Simulation summary

PBEsol gives an InNb3O9(010) slab (P2_1, #4) (remark: may be polar) a surface energy of 0.88 J/m².
the study of doping limits (r²SCAN, against HSE06's band edges) predicts that wurtz-stannite Cu2CdSiS4 has a p-type doping limit above the valence-band top of 0.13 eV and a n-type doping limit below the conduction-band bottom of 0.96 eV.
strained cells' stresses (r²SCAN) predicts that Zn2GaO2N (Cmc2_1, #36) has a longitudinal modulus, as AMSET was given it of 243 GPa.
r2SCAN predicts that AgAlBr4 (P-42c) has an energy of formation of -1.03 eV per atom.
r2SCAN predicts that AcGaO3 (Pm-3m) has a density of 9.33 g/cm³, an energy above competing phases of -43 meV/atom and a cohesive energy of 5.94 eV/atom.
r²SCAN, with a whole hole gives Ba4N2Cl5 (Immm, #71) a cross-section at the first peak of the N K edge with a whole hole of 0.626 Mb, a first peak of the N K edge with a whole hole of 396.93 eV, a first inflection of the N K edge with a whole hole of 396.5 eV and a tallest peak of the N K edge with a whole hole of 400.7 eV.
HSE06 gives SrFeSbO5 (C2/c, #15) a theoretical band gap of 3.98 eV.
HSE06 gives ordered Mg0.75Zn0.25Se (Pmn2_1, #31) an energy of formation of -1.27 eV per atom.
r²SCAN+rVV10 predicts that SrPb2SnTe4 (P4/mmm, #123) has a shear modulus of 25 GPa and a Young's modulus of 62 GPa.
an independent-particle absorption spectrum (r²SCAN+U) predicts that LuWO4 (P2/c, #13) has a limiting solar efficiency of a film 100 nm thick of 5.6 %.
Meep, on r²SCAN predicts that Sc4C2S (R-3m) has a wire-grid extinction ratio at 365 nm of 21.8 dB and a wire-grid transmittance at 365 nm of 67 %.
r2SCAN gives LiPd6Te (Fm-3m) a shear modulus of 27 GPa and a Young's modulus of 77 GPa.
r2SCAN predicts that Ho2RuZn3 (R-3m) has a bulk modulus of 106 GPa.
r2SCAN predicts that ScGe2 (Cmcm, #63) has a resistivity at 300 K of a square wire 8 nm wide in r2SCAN, with any correction for spin-orbit coupling of 24.4 μΩ cm, a Drude lifetime of the electrons at 300 K of 8.15 fs, a phonon-limited resistivity at 77 K by Ziman's formula in r2SCAN, with any correction for spin-orbit coupling of 2.95 μΩ cm, a plasma energy in r2SCAN of 5.58 eV, a rise of the phonon-limited resistivity with temperature at 300 K in r2SCAN, with any correction for spin-orbit coupling of 0.363 % per K and a ratio of the highest to the lowest resistivity by direction in r2SCAN, with any correction for spin-orbit coupling of 2.43.
r2SCAN gives Cu2ZnSiTe2Se2 (C2, #5) a volume of 23.8 Å³ per atom.
HSE06 predicts that ordered Mg0.5Hg0.5Te (I-42d, #122) has a theoretical band gap of 1.57 eV.
r2SCAN gives MnCo6Al5 (Cmmm, #65) a volume of 11.4 Å³ per atom.
r2SCAN predicts that the (101) surface of Tl2TiO3 (Pnma) has an ionization potential of 4.75 eV.
r2SCAN predicts that Sc4Ag3Ga (P4/mmm, #123) has a net moment of 0.00 μB per atom.
r2SCAN gives the (100) surface of CaCo2O4 (Pnma) (no spin) an ionization potential of 1.78 eV.
r2SCAN predicts that a Sc3MgAu4(0001) slab (R-3m, #166) has a work function of 3.88 eV.
Boltzmann equation in r²SCAN predicts that AgZnGaS3 (I-42d, #122) (temperature: 300) has a mean width of the phonons, as a share of their frequency, at 300 K by the Boltzmann equation in r2SCAN of 2.08 % and a share of the lattice thermal conductivity that is tunnelling between modes at 300 K by the Boltzmann equation in r2SCAN of 9.60 %.
HSE06+D3 predicts that BaZn2As2 (Pnma, #62) has an energy of formation of -0.85 eV per atom.
r²SCAN+rVV10 gives LaSnO (P4/nmm) a shear modulus of 30 GPa and a Young's modulus of 79 GPa.